| crystal | symmetry | case | theory | remark | result |
|---|---|---|---|---|---|
| Ti3MoRu2 | Cmmm | - | DFT-HSE06 | without LO-TO splitting | top zone-centre optical mode 296 cm⁻¹ |
| orthorhombic ScY2N3 | Immm | - | DFT-PBEsol | - | VRH shear modulus G 134.5 GPa; modulus of elasticity (Hill average) 323.3 GPa; Poisson's ratio (Voigt–Reuss–Hill average) 0.202; aggregate compressional wave velocity VP 8.080 km/s; S-wave velocity of the polycrystalline material 4.938 km/s; Debye characteristic temperature from elastic data 685.4 K |
| tetragonal SrMgAu2 | P4/mmm | - | PET-OMat-S (machine-learned potential) | - | elastic stiffness constant C44 19.50 GPa; Poisson's ratio (Voigt–Reuss–Hill average) 0.345; aggregate compressional wave velocity VP 2.931 km/s; S-wave velocity of the polycrystalline material 1.427 km/s; Debye characteristic temperature from elastic data 167.1 K |
| tetragonal MgTiGa2 | P4/mmm | using the MgZrGa2 cell parameters | PBEsol+DMFT | - | maximum PM-phase persistent d-shell moment 0.294 μ_B; largest unscreened (instantaneous) d-shell local moment 1.709 μ_B; mass enhancement factor 1.308 |
| YIn2AlN4 | I-4 | - | AM05 | - | electron effective mass m* 0.27 m_e |
| orthorhombic PtSn2 | Pnnm | - | DFT-r2SCAN | - | theoretical density 10.26 g/cm3; mean nearest-neighbour (NN) spacing 2.693 Å; a-axis lattice constant 6.150 Å; lattice parameter b 6.516 Å; lattice parameter c 3.494 Å; mean distance d_avg of the 6 nearest atoms from the Sn site 3.004 Å |
| monoclinic K2YCoO4 | Pm | - | DFT-r2SCAN | - | net magnetic moment μ 0.0 μB/atom |
| hexagonal ZrPtAl | P63/mmc | - | DFT-HSE06 | - | lowest optical phonon frequency at Γ (imaginary shown as negative) 47.71 cm⁻¹ |
| orthorhombic CdZn2Se3 | Imm2 | - | DFT-r2SCAN | - | a-axis lattice constant 4.094 Å; lattice parameter b 12.34 Å; lattice parameter c 5.844 Å; theoretical density 5.402 g/cm3; mean nearest-neighbour (NN) spacing 2.483 Å; minimum first-shell coordination distance d_min of Se 2.452 Å |
| hexagonal LaCo3Al2 | P6/mmm | - | DFT-r2SCAN | doubtful | cell volume per atom 16 Å³ per atom |
| rhombohedral CdHg3S3Se | R3m | - | Stillinger-Weber (force field) | - | bulk modulus 62 GPa |
| tetragonal LaPtIn3 | I4mm | - | DFT-PBEsol | - | bulk modulus 79 GPa |
| orthorhombic GaTaO4 | Cmmm | uniaxially strained by +3% along [010], zero transverse strain | MS2 | - | calculated lowest direct bandgap 2.302 eV |
| BaGeAs | P-6m2 | - | DFT-PBEsol | - | lowest optical phonon frequency at Γ (imaginary shown as negative) 89.57 cm⁻¹; phonon-limited basal-plane resistivity at 300 K 43.66 μΩ-cm; phonon-induced electrical resistivity in the c direction at 300 K 69.07 μΩ-cm; electron-phonon coupling strength λ 0.916; mean free path of electrons at 300 K 3.715 nm |
| orthorhombic ZnHg3Se4 | Amm2 | - | PET-MAD-S 1.6 (machine-learned potential) | without LO-TO splitting | top zone-centre optical mode 188 cm⁻¹ |
| tetragonal BaPt3Ga4 | P4/mmm | - | DFT-HSE06 | without LO-TO splitting | top zone-centre optical mode 196 cm⁻¹ |